zinc blende InP; WC; directionally averaged hole effective mass (harmonic mean): 0.102 m_e; vs experimental value: hole mass 0.4 m_e (298 K)